{"compound": "amorphous phase of In-Ga-Zn-O with 5:1:6 cation stoichiometry", "system": "H atom (neighbours Zn at 1.75 Å (which has 3 O), Zn at 1.87 Å (4 O), In at 2.24 Å (3 O); nearest O at 2.48 and 2.60 Å) at an O vacancy holding one H (charge 0; as H on metal; the missing O was bonded to 2 In and 2 Zn; nearest metals Zn at 1.9 Å, Zn at 2.1 Å, In at 2.1 Å, In at 2.3 Å and In at 3.7 Å)", "method": "LAK on r²SCAN geometries", "remark": "not checked against measurements; a learned potential made the glass; this form is never the stable one in HSE06", "isotropic ¹H hyperfine coupling [MHz]": 297, "principal ¹H hyperfine value (smallest in size) [MHz]": 293, "principal ¹H hyperfine value (middle in size) [MHz]": 296, "principal ¹H hyperfine value (largest in size) [MHz]": 303}
{"compound": "reaction Al(C2H5)(EtCp)* → Al(EtCp)* + C2H5* on Al-terminated RuAl(100)", "method": "harmonic transition-state theory on r²SCAN+rVV10//rev-vdW-DF2", "remark": "the same calculation in rev-vdW-DF2 missed its lab check on barriers", "log10 of the forward rate constant in s⁻¹ (200 °C)": 5.5, "log10 of the forward rate constant in s⁻¹ (300 °C)": 7.0, "log10 of the forward rate constant in s⁻¹ (400 °C)": 8.1, "log10 of the backward rate constant in s⁻¹ (300 °C, per site at unit coverages)": 9.8}
{"compound": "amorphous phase of In-Ga-Zn-O with 1:3:6 cation stoichiometry", "system": "H atom (of a hydroxyl; nearest O at 0.981 and 1.87 Å; its O has Ga at 1.89 Å (which has 4 O), Zn at 1.99 Å (4 O), Zn at 2.12 Å (5 O)) at interstitial H (charge -1; as a hydroxyl; nearest metals Ga at 2.3 Å, Zn at 2.4 Å, Zn at 2.5 Å, Zn at 2.6 Å and Zn at 2.6 Å)", "method": "LAK on r²SCAN geometries", "remark": "such values missed their lab check, which had only other elements; a learned potential made the glass; metals trap two of the electrons, and in HSE06 such forms are almost never as stable as charge +1; includes a lasting rearrangement of the glass", "quadrupole coupling C_Q of ²H [MHz]": 0.242, "field-gradient asymmetry η": 0.08}
{"compound": "otherwise H-covered Si(001) with a (2×1) reconstruction", "system": "reaction SiH2CH3* + H* → SiH2* + CH4(g) (elimination from an adsorbed fragment; the group's CH3 leaves with the other site's H) at neighbouring atoms of two dimers in one row (Ge-SiH2CH3 and Ge-H), 2.36 nm² surface cell", "method": "RPBE//r²SCAN+rVV10", "remark": "not checked against measurements; the path's product lies well above the lowest", "reaction energy (to the separated products) [eV]": 1.66, "reaction energy (to the adsorbed products, before desorption) [eV]": 1.79, "desorption energy of the gaseous product [eV]": -0.12}
{"compound": "InGaZnO4 in the amorphous state", "system": "Ga atom (neighbours O at 1.83, 1.84 and 1.92 Å; H at 1.62 Å; nearest metal In at 3.08 Å; 1.62 Å from the defect) at an O vacancy holding two H (charge +2; as one H on metal and a hydroxyl; the missing O was bonded to 2 In and 1 Ga; nearest metals Ga at 1.8 Å, In at 2.1 Å, In at 3.0 Å, Ga at 3.7 Å and Ga at 3.7 Å)", "method": "HSE06 on r²SCAN geometries", "remark": "such values missed their lab check; a learned potential made the glass; the sign means little, as η is near 1", "quadrupole coupling C_Q of ⁷¹Ga [MHz]": -16.9, "field-gradient asymmetry η": 0.97}
{"compound": "monoclinic (P21/c) HfO2 with Sr on 6.25% of the cation sites and compensating vacancies on 3.12% of the O sites", "system": "clamped to the polar phase's (001) plane at -2% biaxial strain, in its own lowest orientation, one quasi-random Hf30Sr2O62 cell", "method": "r²SCAN+rVV10", "remark": "not checked against measurements", "shortest edge of the pseudocubic cell [Å]": 4.921, "middle edge of the pseudocubic cell [Å]": 5.153, "longest edge of the pseudocubic cell [Å]": 5.374}
{"compound": "gaseous GaCl2(OMe)⁺", "system": "doublet, cation of: dichloro(methoxo)gallium", "method": "ωB97X-D3(BJ)", "Hirshfeld charge on the Ga atom [e]": 0.70, "Hirshfeld charge on each Cl atom [e]": -0.04, "Hirshfeld charge on the methoxo ligand [e]": 0.39, "Hirshfeld spin population on the Ga atom": 0.01, "Hirshfeld spin population on each Cl atom": 0.01, "Hirshfeld spin population on the methoxo ligand": 0.97}
{"compound": "hexagonal cadmium monosulfide", "system": "Ta on the Cd site", "method": "r²SCAN+rVV10 with HSE06 band edges", "remark": "spin-orbit coupling matters here, and is left out; less sure for a partly filled d or f shell; an unsure finite-size correction", "transition level above valence band (+3/+2) [eV]": 0.98, "transition level below conduction band (+3/+2) [eV]": 1.25}